{"formula": "amorphous HfO2 with 6.7 OH groups/nm²", "case": "F atom (bonded to Hf, and to Hf of the surface; one of 3 alike) of intact adsorbed HfF4, 0.84 nm⁻² coverage", "xc": "PBEsol ΔSCF on r²SCAN+rVV10 geometries", "remark": "its lab check passed, but had no case like this; one small patch, and a learned potential made the glass", "binding energy E_b of the fluorine 1s level with respect to the vacuum level of the surface without adsorbates (calibrated to one measured line) [eV]": 689.31}
{"formula": "β-Si3N4(0001) (6.0 NH2/nm², 6.0 NH/nm²)", "case": "F atom (in F4H2NW; bonded to W; accepting an H bond from N; one of 3 alike) of the adsorbed product of the step N-WF5* + NH3 → N-WF4(NH2)* + HF (earlier: WF6 binds at N-H and loses F as HF), 0.67 nm⁻² coverage", "xc": "r²SCAN ΔSCF on r²SCAN+rVV10 geometries", "remark": "its lab check passed, but had no case like this; the product may have lower forms", "binding energy E_b of the fluorine 1s level with respect to the vacuum level of the surface without adsorbates (calibrated to one measured line) [eV]": 688.20}
{"formula": "amorphous SiO2 with 4.1 OH groups/nm²", "case": "F atom (bonded to Si) of intact adsorbed SiF2, 0.69 nm⁻² coverage", "xc": "HSE06 ΔSCF on r²SCAN+rVV10 geometries", "remark": "its lab check passed, but had no case like this; one small patch, and a learned potential made the glass; the surface is metastable, as it has a lower form; at best metastable, as a reacted form is lower", "binding energy E_b of the fluorine 1s level with respect to the vacuum level of the surface without adsorbates (calibrated to one measured line) [eV]": 691.16}
{"formula": "unpassivated silicon (100) in the p(2×2) tilted-dimer structure", "case": "F atom (in F3Si; bonded to Si; one of 3 alike) of reacted SiF4 (split into F3Si (on Si) and F (on Si)), 0.85 nm⁻² coverage", "xc": "r²SCAN ΔSCF on r²SCAN+rVV10 geometries", "remark": "its lab check passed, but had no case like this; other products may be lower", "binding energy E_b of the fluorine 1s level with respect to the vacuum level of the surface without adsorbates (calibrated to one measured line) [eV]": 691.78}
{"formula": "hydroxylated α-Al2O3(0001) termination with 15.3 μ-OH/nm²", "case": "F atom (bonded to C; accepting an H bond from O; one of 2 alike) of intact adsorbed CF2, 0.73 nm⁻² coverage", "xc": "PBEsol ΔSCF on r²SCAN+rVV10 geometries", "remark": "its lab check passed, but had no case like this", "binding energy E_b of the fluorine 1s level with respect to the vacuum level of the surface without adsorbates (calibrated to one measured line) [eV]": 690.66}
{"formula": "clean W(110)", "case": "F atom (bonded to 3 W of the surface; one of 2 alike) of reacted ClF3 (split into Cl (on W) and 3 × F (on W)), 0.88 nm⁻² coverage", "xc": "RPBE ΔSCF on r²SCAN+rVV10 geometries", "remark": "its lab check passed, but had no case like this; other products may be lower", "F 1s binding energy (referenced to the Fermi level, calibrated to one measured line) [eV]": 684.76}
{"formula": "clean RuAl(110) surface", "case": "F atom (bonded to Al and 2 Ru of the surface) of reacted NF3 (split into N (on Al and Ru) and 3 × F (on Al and Ru)), 1.00 nm⁻² coverage", "xc": "RPBE ΔSCF on r²SCAN+rVV10 geometries", "remark": "its lab check passed, but had no case like this; other products may be lower", "F 1s binding energy (referenced to the Fermi level, calibrated to one measured line) [eV]": 684.30}
{"formula": "Ru(0001)-(2×2) with 0.25 ML of O in hcp sites", "case": "F atom (bonded to 3 Ru of the surface) of reacted CF (split into CO (with O from the slab, on Ru) and F (on Ru)), 0.99 nm⁻² coverage", "xc": "r²SCAN ΔSCF on r²SCAN+rVV10 geometries", "remark": "its lab check passed, but had no case like this; other products may be lower", "F 1s binding energy (referenced to the Fermi level, calibrated to one measured line) [eV]": 683.04}
{"formula": "AlN(0001), with three F for every four top Al atoms", "case": "surface F atom (bonded to Al; 0.2 Å below the adsorbate-free surface's top heavy atom) beside reacted HCl (split into Cl (on Al) and H (on F)), coverage 1.00 per nm²", "xc": "HSE06 ΔSCF on r²SCAN+rVV10 geometries", "remark": "its lab check passed, but had no case like this; the slab has an unscreened polarization field; the slab's own field lowers the top's lines by roughly 0.55 eV against the substrate's; other products may be lower", "binding energy E_b of the fluorine 1s level with respect to the vacuum level of the surface without adsorbates (calibrated to one measured line) [eV]": 690.78}
{"formula": "clean amorphous InGaZnO4 surface", "case": "F atom (bonded to Ga and Zn of the surface) of reacted F2 (split into F (on Ga and Zn) and F (on Zn)), 0.86 nm⁻² coverage", "xc": "HSE06 ΔSCF on r²SCAN+rVV10 geometries", "remark": "its lab check passed, but had no case like this; one small patch, and a learned potential made the glass; other products may be lower", "binding energy E_b of the fluorine 1s level with respect to the vacuum level of the surface without adsorbates (calibrated to one measured line) [eV]": 690.47}
{"formula": "hydroxylated anatase TiO2(001) surface (4.7 terminal OH/nm²)", "case": "F atom (in F5Mo; bonded to Mo, and to Ti of the surface; F-Mo 1.99 Å, F-surface Ti 2.12 Å) of reacted MoF6 (split into F5MoO (with O from the slab, on Ti) and F (on Ti)), 0.78 nm⁻² coverage", "xc": "PBEsol ΔSCF on r²SCAN+rVV10 geometries", "remark": "its lab check passed, but had no case like this; the real surface's full reconstruction is left out; other products may be lower", "binding energy E_b of the fluorine 1s level with respect to the vacuum level of the surface without adsorbates (calibrated to one measured line) [eV]": 691.44}
{"formula": "Mo(110), with half a layer of O in threefold hollows (2×1)", "case": "F atom (bonded to W, and to Mo of the surface; one of 2 alike) of intact adsorbed WF6, coverage 0.89 per nm²", "xc": "r²SCAN ΔSCF on r²SCAN+rVV10 geometries", "remark": "its lab check passed, but had no case like this", "F 1s binding energy (referenced to the Fermi level, calibrated to one measured line) [eV]": 684.40}